With r²SCAN+rVV10//rev-vdW-DF2, we obtain for PF3 adspecies on the Si-terminated (011) surface of IrSi (cell axes b < a < c) (remark: the same calculation in rev-vdW-DF2 missed its lab check on binding energies) a harmonic ΔG_ads at 200 °C, 10 Pa of -0.41 eV, a harmonic ΔG_ads at 300 °C, 10 Pa of -0.16 eV and a harmonic ΔG_ads at 400 °C, 10 Pa of 0.09 eV. Calculations on monoclinic ZrO2 (P21/c) missing 1.56% of its O atoms, with the resulting vacancies uncompensated (fully relaxed Zr32O63 supercell) with DFT-HSE06 (remark: not checked against measurements) yield a minimum pseudocubic lattice parameter of 5.150 Å, an intermediate axis length of the pseudocubic unit cell of 5.197 Å and a longest pseudocubic lattice parameter of 5.319 Å.